DFT results

YCu (space group Cmcm, No. 63); r2SCAN meta-GGA; optical dielectric constant (real part, 633 nm) -9.9; imaginary relative permittivity (2nk) at 633 nm 13
Th(SeO3)(SeO4) (space group P21/c); r2SCAN meta-GGA; average net Bader charge per Th atom 2.97 e; average net Bader charge per Se atom 2.59 e; average net Bader charge per O atom -1.16 e
chi-phase Sc5Re24; r2SCAN meta-GGA; elastic modulus c11 510 GPa; elastic modulus c12 196 GPa; elastic modulus c44 93.6 GPa
FeSn3(PO4)6 (space group R3); r2SCAN+U shifted to the HSE06 gap; n(0) 2.30; ε_inf 5.27; RI at 589 nm 0.86; birefringence Δn at long wavelengths 0.365; Δn(589 nm) 0.891; threshold energy for direct absorption of 1 per micrometer 1.10 eV